First-principles data

compound; symmetry; case; functional; remark; result
CsOsF6; R-3; +1.5% uniaxial strain along [1-100]; PET-OMat-S (machine-learned potential); -; "energy relative to the unstrained cell 0.844 meV/atom; uniaxial stress, positive in tension 0.413 GPa"
cubic spinel Ga₂O₄Zn; -; -0.5% uniaxial strain along [111]; r²SCAN; -; "energy relative to the unstrained cell 0.240 meV/atom; uniaxial stress, positive in tension -1.483 GPa"
GeHf₂N; P6₃/mmc, No. 194; +2.4% biaxial strain in the (0001) plane; rev-vdW-DF2; doubtful; energy relative to the unstrained cell 9.973 meV/atom
Cl₆Cs₂InLi; P-3m1, No. 164; +1.5% uniaxial strain along [1-100]; r²SCAN+D3(BJ)-ATM; -; "energy relative to the unstrained cell 0.545 meV/atom; uniaxial stress, positive in tension 0.407 GPa"